First-principles data

We ran Stillinger-Weber (force field) on CdZn3Se2Te2 in P3m1 and found that its lowest optical phonon at the zone centre (negative if imaginary) is 44.38 cm⁻¹.
We ran PET-OMat-S (machine-learned potential) on La3RhAl3Ge2 in P-62m and found that its lowest optical phonon at the zone centre (negative if imaginary) is 73.37 cm⁻¹.